At the PW91 level, a neutral native Li interstitial (Li_{i}) in alpha-LiSiNO (32-atom cell, from the pure elements) (remark: doubtful: it includes the strain energy of another functional's geometry) shows an E_form of 2.7 eV.

At the PET-OMat-S (machine-learned potential) level, the PtCoGeSi (110) surface (P4mm) (7.0 Å film) shows a surface formation energy of 0.7 J m-2.

According to revPBE, Sr2TiSnO6 (I4/m) has a heat of formation of -2.6 eV per atom.

According to r²SCAN, the Ga2CO (11-20) surface (R3m) (4.9 Å film) has a conduction band minimum below the vacuum level of 4.8 eV.